Computed values

Within r2SCAN meta-GGA, HfZrNb2O8 (Amm2) (+2% biaxial strain in the (001) plane, other dimensions held) (remark: doubtful: the average over energy may be far from the value at the Fermi level itself, and can even change the other way) is found to have a density of electronic states g(E) within roughly 0.4 eV on either side of the Fermi level of 0.542 states/eV per atom.
Within rVV10, the zirconium molybdenum telluride ZrMo3Te8 (Pm) (at 1 GPa) is found to have a density of electronic states g(E) within roughly 0.4 eV on either side of the Fermi level of 0.508 states/eV per atom.